Calculated properties

crystal & space group & system & functional & remark & top optical phonon [cm⁻¹] \\
\hline
TiPtSSe3 & P3m1 & on the lattice of ZrPtSSe3 & rVV10 & without LO-TO splitting & 275 \\
AlGa$_2$InN$_2$As$_2$ & Pm & P = 2 GPa & PBEsol & without LO-TO splitting & 582 \\
AuBiW2O8 & P-1 & - & r2SCAN & without LO-TO splitting & 910 \\
Al$_2$ZnNiSr & I4mm & - & PBEsol & without LO-TO splitting & 296 \\
Sn$_2$Ir$_2$Ba & I4/mmm & - & r2SCAN & without LO-TO splitting & 206 \\
PtLi$_2$H$_6$ & Fm$\bar{3}$m & - & PBEsol & without LO-TO splitting & 2138 \\
Rb4AuI3 & Cmmm & - & PBEsol & without LO-TO splitting & 89 \\
InAu$_2$Ag & P4/mmm & - & r2SCAN & without LO-TO splitting & 141 \\
NbOIBr2 & C2 & - & HSE06+D3(BJ) & without LO-TO splitting & 649 \\
B3 BeS & - & (001) in-plane biaxial strain of +1.5% & r2SCAN & without LO-TO splitting & 544 \\
Zn$_2$Cd$_2$MgO$_5$ & R3m & (10$\bar{1}$0) in-plane biaxial strain of -2% & r2SCAN & without LO-TO splitting & 642 \\
Al$_2$GaB$_2$N$_5$ & R3m & - & PET-MAD-S 1.6 (machine-learned potential) & without LO-TO splitting & 1211 \\
RuHf$_4$ & I4/m & P = 6 GPa & SevenNet-0 (machine-learned potential) & without LO-TO splitting & 118 \\
Ba$_3$GeO$_5$ & P$\bar{4}$3m & - & r2SCAN & without LO-TO splitting & 746 \\
TiNb$_2$C$_3$ & Immm & - & HSE06 & without LO-TO splitting & 661 \\
ZrTa3Si4Te4 & I4mm & +2.4% biaxial strain in the (001) plane & r2SCAN+D3(BJ) & without LO-TO splitting & 390 \\